Computed values

indium manganese fluoride InMnF3 (Ama2), (100)-oriented surface, 8.1 Å thick layer by HSE06 (remark: not the ground state) -> calculated band-gap energy 3.7 eV
titanium copper telluride Ti6CuTe2 (P-62m), (10-10)-oriented surface, 18.3 Å thick layer by r2SCAN+SOC -> calculated band-gap energy 0.0 eV
barium nickelate (P63mc), Ti-on-Ba substitution (Ti(Ba)), 1 of 6 replaced by r2SCAN -> cell spin magnetic moment 2 μB, maximum local spin moment 0.597 μB
Nb-W-Mo compound NbW2Mo8 (C2/m) by HSE06 -> calculated band-gap energy 0.0 eV
copper zinc tungsten oxide CuZn2WO6 (P1), neutral vacant O site (Va(O)) (site 1 of 6), 30 atoms per supercell by r2SCAN -> mean radial shift ⟨Δr⟩ of the defect's first neighbours (negative if inward) 0.045 Å, maximum displacement of a host atom from its unrelaxed position 0.773 Å
W2Co (I4/mcm) by r2SCAN -> a 5.944 Å, lattice parameter c 4.745 Å, calculated density 16.90 g/cm³, mean NN distance 2.477 Å, shortest interatomic contact 2.373 Å
manganese iron silicide MnFeSi (P3m1), neutral Si on the Mn site (Si(Mn)) (14-fold site), 36 atoms per supercell by r2SCAN (remark: not the ground state; doubtful: the moment doesn't fit the electron count, so bands are partly filled on this k-mesh) -> cell spin magnetic moment 9.27 μB, maximum local spin moment 2.755 μB
silver bromide AgBr3 (R-3m), (11-20)-oriented surface, 6.3 Å thick layer by SCAN+rVV10 -> calculated minimum vertical band gap 1.030 eV